intermediate in the aqueous cleavage of the Ga-O bond of GaF2(H2O)-OGa(OH)2(H2O) (a cluster model of Ga2O3) by HF with H3O⁺, 3 further explicit waters, etchant at 1 mol/L, its parts already together, a path on which the metal first binds the new group; at this point: with the bond whole and a new group other than water on the metal / ωB97M-V/SMD//B3LYP-D4 / Wiberg bond order (WBO) of the gallium–oxygen bond to the leaving group 0.47 / partial charge on the central Ga from IAO population analysis 1.46 e / IAO charge on the leaving O -0.81 e